hybrid DFT (HSE06) predicts that Al on Hf's site next to Nb on Hf's site in monoclinic HfO2 (space group P21/c) (charge -1, spin 1/2, about C1 symmetry, nucleus: Hf with 7 O at 2.04 to 2.26 Å, 3.47 Å from the atom with the most spin) (remark: hardly checked against measurements for such a metal; the isotropic part lacks core polarization) has a ¹⁷⁷Hf A-tensor eigenvalue of smallest magnitude of 5.61 MHz, an intermediate-magnitude principal value of the ¹⁷⁷Hf hyperfine tensor of 5.96 MHz and a ¹⁷⁷Hf principal hyperfine coupling constant (largest in magnitude) of 6.23 MHz.
harmonic transition-state theory on RPBE//rev-vdW-DF2 gives the Cu(acac)2* → Cu(acac)* + acac* step on θ-phase CuAl2(001), Al-terminated, bearing 2.7 adsorbed CH3CH(CH2)CH3 per nm² (1.83 nm² cell, acac: acetylacetonate) (remark: the surface itself rearranges; the layer rearranges into a higher form than its reference, and a lower one may exist; the search may have missed a lower arrangement of the layer; may be too fast, as any rise to the separated fragments isn't counted) a log10 of the reactive sticking coefficient at 300 °C, neglecting site blocking by the layer of -7.5.
r2SCAN+rVV10 predicts that F2 adsorption on chlorinated rutile-phase TiO2(110) (2.6 Cl_t and 2.6 Cl_br per nm²) (coverage 0.87 per nm², reacted: split into 2 × F (on Ti), 1 F-F bond opened) (remark: not checked against measurements; depends on the slab's thickness; other products may be lower) has an adsorption energy of the reacted state relative to the gas-phase molecule (negative if exothermic) of -5.35 eV.
PBEsol on r2SCAN geometries gives substitutional palladium on an tantalum site in a-Cu50Ta50 (mean over sites) (remark: the same calculation in r2SCAN missed its lab check; a learned potential made the glass; only 2 sites gave a value; sites were chosen for an easy hop of the host's atom) a difference in vacancy-mediated diffusion activation energy from Ta self-diffusion, taken as barrier difference less vacancy binding energy of 0.41 eV.
ωB97M-V/C-PCM//B3LYP-D4 predicts that aqueous acid attack by H3O⁺ on cluster-modeled SiO2 (Si(OH)3-OSiH3) with hydrolytic Si-O bond rupture (4 further explicit waters, etchant at 1 mol/L, associative path) (remark: this method missed its lab check; the change with temperature is unreliable; probably too high, as the hydronium must stay beside the bond) has a log10 of the Eyring rate constant per bond (s⁻¹) at 80 °C and 1 M etchant of -1.2 and a log10 of the Eyring rate constant per bond (s⁻¹) at 160 °C and 1 M etchant of -0.6.
PBEsol ΔSCF on r2SCAN+rVV10 geometries predicts that a C atom (in C14H17Ru; bonded to H, 2 C and Ru, and to 2 Ru of the surface) of the adsorbed product of the step Ru(EtCp)2 → C14H17Ru* + H* (Ru(EtCp)2 dissociates at a C-H bond of an ethyl's CH3) on clean (0001) surface of ruthenium (coverage 0.99 per nm²) (remark: not checked against measurements; the product may have lower forms) has a core-level C 1s binding-energy shift (relative to C bonded to H, 2 C and Ru in gaseous Ru(EtCp)2, the lower in binding energy of 2 such, after adding the adsorbate-free surface's work function) of 0.76 eV.
r2SCAN on r2SCAN+rVV10 geometries predicts that a Cl atom (bonded to Ga of the surface) of reacted SiHCl3 (split into Cl2HSi (on As) and Cl (on Ga)) on clean GaAs(110) (coverage 0.74 per nm²) (remark: other products may be lower) has a ground-state QTAIM charge of Cl of -0.61 e, a q_Bader(Cl) with the core hole (hole charge included) of 0.06 e and a number of electrons gained by the adsorbate on core-hole formation from Bader analysis, which overestimates the charge transfer of 0.24.
DD-r2SCAN gives Al on Si's site next to C on Si's site in beta-Si3N4 (space group P63/m) (net spin 1 μB at charge -2 and 0 μB at charge -3) (remark: the pair isn't bound at some charges) a (2-/3-) charge transition level above the VBM of 5.34 eV and a (2-/3-) charge transition level below the CBM of 1.61 eV.
RPBE on r2SCAN geometries gives Ca impurity in rhodium aluminide (space group Pm-3m) (rich limits set by the pure elements or spontaneous vacancies, ignoring other compounds) (remark: the same calculation in r2SCAN missed its lab check; this route is in doubt) a Rh-rich equilibrium activation enthalpy of diffusion via V_Al, with its most stable site as the zero of energy of 1.83 eV and an equilibrium activation energy Q for diffusion via Al vacancies in the Al-rich limit, measured from its lowest-energy site of 3.42 eV.
r2SCAN with half a core hole predicts that an O atom (of a hydroxyl; neighbours Zn at 1.99 Å (which has 4 O), Zn at 2.00 Å (4 O), Zn at 2.15 Å (4 O); H at 0.987 Å; 0.99 Å from the defect) at interstitial H (charge +1; as a hydroxyl; nearest metals Zn at 2.3 Å, Zn at 2.5 Å, Zn at 2.5 Å, In at 2.6 Å and Zn at 2.7 Å) in a-In-Zn-O (cation ratio In:Zn = 1:2) (remark: such values missed their lab check; a learned potential made the glass) has an O K-edge onset energy relative to that of the same atom in the defect-free cell of 2.19 eV and an O K-edge XANES centroid shift (same atom, with defect minus without) of 1.63 eV.
r2SCAN+rVV10 gives the band of the antisymmetric Hf-O stretch of O bonded to Hf and three Zn (mixed with the Zn-O stretch of O bonded to Hf and three Zn; one mode per cell) at the reacting site after the step HfCl4 → HfCl3* + Cl* on bare wz-ZnO(10-10) (1.3 nm² cell) (remark: such values missed their lab check in r2SCAN+rVV10; the product may have lower forms; less sure, as it couples to atoms that were held) a harmonic frequency ω of 539 cm^-1.
r2SCAN on HSE06 geometries gives the complex formed by Zr-site Ti and Zr-site Hf (Ti(Zr)–Hf(Zr)) in monoclinic zirconia (space group P21/c) (charge -2, spin 1, about C1 symmetry, nucleus: Hf with 7 O at 2.08 to 2.27 Å, part of the defect, 3.4 Å from the atom with the most spin) a local spin population from Voronoi analysis of 0.012 electrons.
optB86b-vdW predicts that a bilayer of SnSSe (Se-Sn-S from the bottom) on PtSe2 sliding from AbC AcB to AbC BaC stacking (sites lettered from the bottom, anions in capitals, strained to a common lattice) (remark: not checked against measurements; sensitive to the choice of valence shells) has an areal interlayer binding energy of the AbC BaC stacked bilayer of 21.60 meV/Å^2, an interlayer sliding barrier, starting from the AbC BaC stacking of 18.54 meV per unit cell, an areal energy barrier to sliding, leaving the AbC BaC stacking configuration of 1.540 meV/Å^2, an interlayer sliding barrier, starting from the AbC AcB stacking of 15.44 meV per unit cell and a peak interlayer shear stress (AbC BaC start) of 323 MPa.
DFT-PBEsol predicts that the band of the antisymmetric C-H stretch of CH2 bonded to C and Si (mixed with the C-H stretch of CH2 bonded to two C; one mode per cell) at the reacting site before the step O-H* + O-Si(nPr)Cl2* → (O)2Si(nPr)Cl* + HCl (earlier: Si(nPr)Cl3 binds at O-H and loses Cl as HCl) on amorphous SiO2 surface with 4.1 OH groups per nm² (1.5 nm² cell) (remark: not checked against measurements; one small patch, and a learned potential made the glass; rough, from few k-points) has an absolute IR intensity A per cell (E ∥ surface, both directions summed) of 2.8 km/mol.
hybrid DFT (HSE06) predicts that a Hf atom (bonded to 5 O at 1.93 to 2.17 Å; 2.2 Å from the defect's centre; 0.8 Å into the amorphous SiO2 from the SiO2/Hf0.5Zr0.5O2 interface nearest the channel's lower face) at an O vacancy (charge 0; 0.8 Å into the amorphous SiO2 from the SiO2/Hf0.5Zr0.5O2 interface nearest the channel's lower face) in a stack of Hf0.5Zr0.5O2/SiO2/Si(001) (remark: one small model of the interface; atoms move off their sites) has an IAO atomic charge of hafnium in the electronic ground state of 1.62 e.
ωB97M-V/SMD//B3LYP-D4 with 12 explicit outer waters plus a DLPNO-CCSD(T) correction found without them gives [Au(NO3)(H2O)3]²⁺ + NO3⁻ = [Au(NO3)2(H2O)2]⁺ + H2O (aqueous) (ligand, in any protonation state: nitrate) (remark: the same calculation in ωB97M-V/SMD missed its lab check; the method's mean absolute error on like measurements is 2.3 log units) a log10 of the complex formation constant at 25 °C of 3.6.
rev-vdW-DF2 + harmonic transition-state theory predicts that outward O diffusion at ZrSi2(021) (Si-terminated) (axes c < a < b, the most weakly bound atom of an adsorbed layer of 4.9 O atoms/nm² (3 per cell), with the others left on the surface, from its most stable site 2.58 to 5.16 Å deep to that up to 2.58 Å deep) (remark: not checked against measurements) has a log₁₀ k (T = 200 °C, k in s⁻¹) of 7.4, a log₁₀ k (T = 300 °C, k in s⁻¹) of 8.4 and a log₁₀ k (T = 400 °C, k in s⁻¹) of 9.1.
PBEsol on HSE06 geometries predicts that the complex formed by Al-site Zn and Al-site Si (Zn(Al)–Si(Al)) in corundum (alumina) (charge +1, spin 1/2, about C1 symmetry, nucleus: O with 3 Al at 1.86 to 1.95 Å and 1 Zn at 2.07 Å, with the most spin) has a ¹⁷O Fermi contact term of -16.1 MHz, a ¹⁷O dipolar hyperfine coupling T (A∥ = a_iso + 2T) of -26.5 MHz, an oxygen-17 quadrupole coupling constant (QCC) of -2.62 MHz and a local spin population from Voronoi analysis of 0.165 electrons.
LDA on rescaled PBEsol geometries predicts that the close-packed step with a triangular microfacet (type B) between (111) terraces of nickel (space group Fm-3m) (unreconstructed, one layer high, from the vicinal (775) surface with terraces 13.4 Å wide) (remark: such dipoles came out smaller than the few measured ones) has a dipole moment per step-edge period μ_step (positive for a work function decrease) of 0.167 D.
hybrid DFT (HSE06) gives an N vacancy near the interface of amorphous Al2O3 on amorphous Si3N4 (3.1 Å into the amorphous Si3N4 from interface 2, at a site bonded to 3 Si) (remark: one site in one model; the carrier is trapped on other atoms nearby) a M_tot (spin) for charge state +2 of 1 μB, a nearest Si–Si spacing across the vacancy for q = +2 of 2.45 Å and a highest Hirshfeld atomic spin density, on N, q = +2 of 0.59 μB.
r2SCAN+rVV10 gives perovskite BaTiO3 with 4 La for Ba and 4 Ga for Ti in 8 formula units (one quasi-random cell, stress-free, space group Cc) (remark: not checked against measurements) an effective number of nearest neighbors around La of 11.1, a maximum La displacement from the ideal position of 0.11 Å, an average distance from Ti to its bonded neighbors of 1.954 Å, a shortest Ti–X bond (X = any bonded atom) of 1.913 Å, an effective number of nearest neighbors around Ti of 5.9 and a maximum Ti displacement from the ideal position of 0.06 Å.
rev-vdW-DF2 gives the band of the bend of OH bonded to two Zn (the lower in wavenumber of 2 such; 2 modes per cell) at the reacting site after the step O-MoO2Cl* + H2O → O-MoO2(OH)* + HCl (earlier: MoO2Cl2 binds at O-H and loses Cl as HCl) on amorphous InGaZnO4 surface with 6.9 OH groups per nm² (1.2 nm² cell) (remark: not checked against measurements; one small patch, and a learned potential made the glass; the product may have lower forms) a per-cell infrared absorption intensity for light polarized normal to the surface of 25 km/mol.
PBE0-D3(BJ)//ωB97X-D3(BJ) predicts that the entrance complex for the BBr2 + GeH3Br abstraction channel of the gas-phase BBr3 + GeH3 reaction (doublet) (remark: not checked against measurements) has a relative enthalpy ΔH at 298 K (isolated reactants taken as zero) of -47.9 kJ mol⁻¹.
hybrid DFT (HSE06) predicts that the complex formed by Hf-site Ti and Hf-site La (Ti(Hf)–La(Hf)) in hafnon (hafnium silicate) (in its lowest form at each charge) (remark: the supercell may bias an open shell's anisotropy; not checked against measurements) has a lowest eigenvalue of the elastic dipole tensor in charge state 0 (positive for lattice expansion) of 13.0 eV, a middle principal value of the elastic dipole tensor P_ij at q = 0 (positive = expands the crystal) of 18.0 eV and a highest principal component of the elastic dipole tensor, P_max (charge state 0, positive for expansion of the host) of 21.0 eV.
LAK on r2SCAN geometries gives ZnTe:As (F-43m, N_As = 5.6×10²⁰ cm⁻³, 3.12% of Te sites) (periodic array of neutral dopants, at the undoped r2SCAN+rVV10 lattice, no spin-orbit coupling) (remark: not checked against measurements) a v_doped/v_undoped (band velocity at the Fermi surface, supercell folding corrected) of 0.98, a band-unfolding weight on the Fermi surface of 94 %, a projection of the band onto As atoms at the Fermi surface of 4.9 % and a fraction of the band on the replaced host atom prior to doping, at the Fermi surface of 2.6 %.
r2SCAN+rVV10 gives SiH2(NHtBu)2 adsorbed on fluorinated bixbyite In2O3(111), with 3.4 bridging F per nm² (coverage 0.56 per nm², intact) (remark: at best metastable, as a reacted form is lower in r2SCAN+rVV10) a d_min(N_ads-In_surf) of 2.30 Å, a d_min(Si_ads-O_surf) of 1.73 Å, a shortest H···F hydrogen-bond distance (adsorbate N-H donor) of 2.12 Å, a largest Δr(Si–N) upon adsorption of 0.145 Å, a largest Δr(Si–H) upon adsorption of 0.103 Å and a largest Δr(C–N) upon adsorption of 0.037 Å.
DFT (r2SCAN) predicts that an O atom (bonded to 2 In and 2 Zn; 3.04 Å from the defect) at an O vacancy (charge 0; the missing O was bonded to 4 Zn; nearest metals Zn at 1.6 Å, Zn at 1.8 Å, Zn at 1.8 Å, Zn at 2.2 Å and Zn at 2.7 Å) in a-In-Zn-O (cation ratio In:Zn = 1:5) (remark: not checked against measurements; a learned potential made the glass; it may ionize in a larger cell; with the core hole its sign may differ) has an initial-state ΔBE(O 1s) vs. the O mean in the defect-free film of 0.13 eV and a defect-induced initial-state shift in the O 1s binding energy of the same atom of 0.22 eV.
r2SCAN+rVV10 gives a single adatom of Mg at a step of type A (square microfacet) on Re(0001) (remark: this method missed its lab check on metal adatoms) an adsorption energy of the adatom attached to the step from the lower terrace, free-atom reference (negative = bound) of -3.012 eV.
RPBE on rescaled PBEsol geometries predicts that (100) cleavage through a layer of substitutional Sb on Fe sites in iron (space group Im-3m) (3.22 Sb per nm² or 1 per 4 primitive cells of the plane, neutral cell, cut between atomic planes 1.39 Å apart) (remark: the same calculation in PBEsol missed its lab check) has a relaxed ΔW_sep per Sb atom (bulk-to-surface E_seg, negative if embrittling) of -2.35 eV and a relaxed (W_sep − W_sep,pure)/W_sep,pure of -26.2 %.
HSE06 on r2SCAN geometries predicts that an O atom (bonded to 3 Ga; 2.91 Å from the defect) at an O vacancy (charge +2; the missing O was bonded to 1 In and 2 Ga; nearest metals Ga at 2.4 Å, Ga at 2.6 Å, In at 2.6 Å, In at 3.0 Å and Ga at 3.1 Å) in amorphous In-Ga oxide (In:Ga = 1:5) (remark: such values missed their lab check; a learned potential made the glass; includes a lasting rearrangement of the glass) has a ¹⁷O quadrupolar coupling constant C_Q of 6.39 MHz.
r2SCAN+rVV10 predicts that a Ru atom (in C9H9O3Ru; bonded to 7 C, and to Pt of the surface) of the adsorbed product of the step Ru(dmbd)(CO)3 → C9H9O3Ru* + H* (Ru(dmbd)(CO)3 dissociates at a C-H bond of one of the diene's methyls; dmbd = 2,3-dimethylbutadiene) on Pt(111), with a quarter layer of O in fcc hollows (2×2) (coverage 0.94 per nm²) (remark: the program warned about the relaxation's electronic state; the product may have lower forms) has a shortest Ru-C bond distance of 1.86 Å, a longest Ru–C bond of 2.45 Å, an adsorbate–substrate bond distance d(Ru–Pt) of 2.86 Å and a vertical distance above the highest heavy atom of the adsorbate-free surface of 1.5 Å.
rev-vdW-DF2 predicts that RhCl adsorbed on a MnP-type RhSi(011) slab (axes b < a < c), Si-terminated and precovered with 7.6 Cl per nm² (1.58 nm² cell) (remark: this method missed its lab check on clean surfaces; the surface itself rearranges; the layer rearranges into a higher form than its reference, and a lower one may exist) has a formation energy relative to Rh(s), HCl(g) and H2(g) of 0.22 eV.